1. Co3AgCu2 (space group P3m1), (11-20) surface, 3.8 Å film: PBEsol magnetic moment 0.90 μB per atom